DFT results

| Compound | Symmetry | Case | Method | Remark | Highest optical phonon frequency at Γ [cm⁻¹] |
|---|---|---|---|---|---|
| SrAg$_4$Sn | F-43m | - | PET-OMAD-S (machine-learned potential) | without LO-TO splitting | 209 |
| Ti3CoIr2Si3 | P3m1 | - | MACE-MPA-0 (machine-learned potential) | without LO-TO splitting | 289 |
| AgCu$_5$ | P-62m | - | BLYP | without LO-TO splitting | 220 |
| Ta$_5$Au | C2/m | - | EAM (force field) | doubtful: it relaxed to a cell whose proportions differ from the given one's by over 8%; without LO-TO splitting | 158 |
| ZrV$_4$Se$_{10}$ | P-3m1 | - | rVV10 | without LO-TO splitting | 283 |
| Nb$_2$ZnAl$_3$ | R-3m | - | DFT-HSE06 | without LO-TO splitting | 528 |
| Y5O | R-3m | - | DFT-PBEsol | without LO-TO splitting | 337 |
| rock-salt hafnium carbide | - | - | BLYP | without LO-TO splitting | 390 |
| Co2NiGa3 | P4/mmm | - | MACE-MPA-0 (machine-learned potential) | doubtful: it relaxed to a cell whose proportions differ from the given one's by over 8%; without LO-TO splitting | 223 |
| Mg$_2$TaN$_3$ | C2/m | - | DFT-PBEsol | without LO-TO splitting | 713 |
| NbIr$_2$ | Cmcm | - | SevenNet-0 (machine-learned potential) | doubtful: it relaxed to a cell whose proportions differ from the given one's by over 8%; without LO-TO splitting | 203 |
| C8H9NTe | P-1 | - | rVV10 | without LO-TO splitting | 3136 |
| Ta$_6$WMo | I4/mmm | - | EAM (force field) | without LO-TO splitting | 203 |
| CrPt$_4$Cu$_3$ | I4/mmm | - | MACE-MPA-0 (machine-learned potential) | without LO-TO splitting | 236 |
| Mg2HgZnTe4 | Cm | - | PET-OMAD-S (machine-learned potential) | without LO-TO splitting | 260 |
| Al$_4$W$_5$ | I4/mmm | - | EAM (force field) | doubtful: it relaxed to a cell whose proportions differ from the given one's by over 8%; without LO-TO splitting | 291 |
| Sr$_2$CuH$_6$ | P-3m1 | - | SevenNet-0 (machine-learned potential) | without LO-TO splitting | 1362 |
| MnRuZn4 | Immm | - | MACE-MPA-0 (machine-learned potential) | not the ground state; without LO-TO splitting | 230 |
| C32H30O8S2 | P-1 | at 0.5 GPa | PET-OMAD-S+D3(BJ) (machine-learned potential) | without LO-TO splitting | 3115 |
| TaNbGe | P-62m | - | PET-OMat-S (machine-learned potential) | without LO-TO splitting | 301 |
| VMoCu$_{14}$ | Imm2 | - | PET-OMat-S (machine-learned potential) | without LO-TO splitting | 254 |
| CsRbPtC$_2$ | P3m1 | - | HISS+SOC | without LO-TO splitting | 1952 |
| Sc$_4$Ga$_3$Ge | Pmm2 | - | MACE-MPA-0 (machine-learned potential) | without LO-TO splitting | 226 |
| barium hexafluoroplumbate | R-3 | - | DFT-PBEsol | without LO-TO splitting | 502 |